Hole transport in Sr₃LaP₃ (strontium lanthanum phosphide) [P2₁3] was studied in r²SCAN + SOC, where its largest ratio of power factor to scattering time at 300 K equals 6.5 ×10¹⁰ W/(m K² s), its largest ratio of power factor to scattering time at 600 K equals 16 ×10¹⁰ W/(m K² s) and its largest ratio of power factor to scattering time at 900 K equals 21 ×10¹⁰ W/(m K² s). Hole transport in wurtzite indium antimonide [P6₃mc] was studied in HSE06 + SOC, where its highest power factor normalised by the relaxation time at 300 K with a Seebeck coefficient of magnitude no less than 100 microvolts per K equals 2.9 ×10¹⁰ W/(m K² s).